DFT results

Crystal	Space group	Functional	Largest static d for like polarisations [pm/V]	Powder-averaged static d [pm/V]
BaCdOS	P63mc	r²SCAN, static, by perturbation theory	4.61	2.62
MgAu2F12	P-4m2	r²SCAN, static, by perturbation theory	0.15	0.11